Calculated properties

With HSE12s, we obtain for an orthorhombic HfMoN₂(100) slab (Pnma, orthorhombic) (5.4 Å film) a WF of 4.67 eV.